LiTlHgF4 (P21/m) / r2SCAN+rVV10 shifted to the HSE06 gap / onset of direct absorption at 1 per μm: 3.95 eV / computed onset above band gap: 0.50 eV / onset of direct absorption at 10 per μm: 4.47 eV / direct absorption at 589 nm: 0.00 per μm / efficiency of an ideal solar cell 0.5 μm thick by direct absorption: 0.3 %